First-principles data

Within transition-state theory on RPBE//r²SCAN+rVV10, the etch step (*Ge)GeCl3 + Br(g) → *Ge• + GeBrCl3(g) (Br• breaking the last Ge-Ge back bond; once the site has reacted with 2 Cl2) on Ge(100)-(2×1), with one Cl on each dimer atom (1.28 nm² cell) (remark: r2SCAN+rVV10 missed its lab check on barriers; includes the strain of a crowded layer; semilocal DFT tends to lower or remove radicals' barriers; without the halogen atom's spin-orbit coupling) is found to have a log10 of the gas-surface reaction rate per open site in s⁻¹ at 1 Torr and 25 °C, gas phase as the initial state of -4.3, a log10 of the gas-surface reaction rate per open site in s⁻¹ at 1 Torr and 250 °C, gas phase as the initial state of -0.7 and a log10 of the gas-surface reaction rate per open site in s⁻¹ at 1 Torr and 600 °C, gas phase as the initial state of 1.2. Within transition-state theory on HSE06-D3(BJ)//r²SCAN+rVV10 with a ωB97M-V cluster correction, the reaction O-SiH2(NHtBu)* + NH3 → O-SiH(NH2)(NHtBu)* + H2 (co-reactant's ligand exchange; following O-H* + SiH2(NHtBu)2 → O-SiH2(NHtBu)* + tBuNH2; the grafted Si is bonded to one O of the surface) on α-cristobalite SiO$_2$(101) with a single-silanol surface concentration of 4.9 × 10¹⁴ cm⁻² (slab area 1.63 nm² per cell) (remark: r2SCAN+rVV10 missed its lab check on barriers; a higher saddle may lie on the way) is found to have a common logarithm of the reaction rate in s⁻¹ per open site under 1 Torr of reactant gas at 100 °C of -13.8, a common logarithm of the reaction rate in s⁻¹ per open site under 1 Torr of reactant gas at 200 °C of -10.8, a common logarithm of the reaction rate in s⁻¹ per open site under 1 Torr of reactant gas at 300 °C of -8.8, a common logarithm of the reaction rate in s⁻¹ per open site under 1 Torr of reactant gas at 400 °C of -7.3, a log10(k/s⁻¹) from the adsorbed state at 100 °C of -11.9 and a log10(k/s⁻¹) from the adsorbed state at 200 °C of -7.1. The reaction Si-H* + AlMeCl2 → Si-AlCl2* + CH4 (ligand exchange on a hydrogen-ended surface) on H-terminated Si(100)-(2×1) with one H per dimer atom (slab area 1.18 nm² per cell) was studied in transition-state theory on HSE06-D3(BJ)//r²SCAN+rVV10 with a ωB97M-V cluster correction (remark: not checked against measurements), where its common logarithm of the reaction rate in s⁻¹ per open site under 1 Torr of reactant gas at 100 °C equals -12.1, its common logarithm of the reaction rate in s⁻¹ per open site under 1 Torr of reactant gas at 200 °C equals -9.3, its common logarithm of the reaction rate in s⁻¹ per open site under 1 Torr of reactant gas at 300 °C equals -7.4, its common logarithm of the reaction rate in s⁻¹ per open site under 1 Torr of reactant gas at 400 °C equals -6.1, its log10(k/s⁻¹) from the adsorbed state at 100 °C equals -9.7 and its log10(k/s⁻¹) from the adsorbed state at 200 °C equals -5.1. The ligand transfer F* + HBr → Br* + HF, which hands Br to a top Si atom (originally bonded to 3 N and 1 F) on β-Si$_3$N$_4$(0001) with F and NH coverages of 6.0 and 6.0 nm⁻², respectively (1.50 nm^2 surface supercell) was studied in transition-state theory on r²SCAN+rVV10 (remark: this method missed its lab check on barriers), where its log10 of the gas-surface reaction rate per open site in s⁻¹ at 1 Torr and 150 °C, gas phase as the initial state equals -20.4, its log10 of the gas-surface reaction rate per open site in s⁻¹ at 1 Torr and 250 °C, gas phase as the initial state equals -16.1, its log10 of the gas-surface reaction rate per open site in s⁻¹ at 1 Torr and 350 °C, gas phase as the initial state equals -13.1, its log10(k/s⁻¹) from the adsorbed state at 150 °C equals -13.8, its log10(k/s⁻¹) from the adsorbed state at 250 °C equals -9.0 and its log10(k/s⁻¹) from the adsorbed state at 350 °C equals -5.7.